We ran r2SCAN meta-GGA on Ta2Rh5Al in No. 55 and found that its states at Fermi level with spin-orbit coupling is 0.13 per eV per atom and its cohesive energy with spin-orbit coupling is 6.41 eV/atom.

When La5RuAg2 in Pbam is calculated with r2SCAN meta-GGA, the interband ε2 (0.5 eV) is 87, the interband ε2 (0.75 eV) is 54, the interband ε2 (1 eV) is 36, the interband ε2 (1.25 eV) is 30, the interband ε2 (1.5 eV) is 26 and the interband ε2 (2 eV) is 18.